DFT results

According to r²SCANh, NaLaHg2Ti4O12 (Imm2) has a calculated band gap Eg of 3.0 eV.

According to r²SCAN+rVV10, CdAl22SiSb24 (P-42m) has a calculated band gap Eg of 0.0 eV.

According to hybrid DFT (HSE06), KBaInWO6 (F-43m) has a calculated band gap Eg of 4.6 eV.

At the hybrid DFT (HSE06) level, Rb2HgZn2GeTe6 (C2/c) shows a calculated band gap Eg of 1.3 eV.